Computed values

According to MACE-MPA-0 (machine-learned potential), Pb2SeS (P4/mmm) (remark: doubtful: the cell and its end members may not have kept one structure) has a mixing energy relative to PbS and PbSe in the Fm-3m structure of 7.362 meV/atom.
According to PBE0, Pb4Se3S (Pm-3m) (remark: doubtful: it includes the strain energy of another functional's geometry) has a mixing energy relative to PbS and PbSe in the Fm-3m structure of 8.715 meV/atom.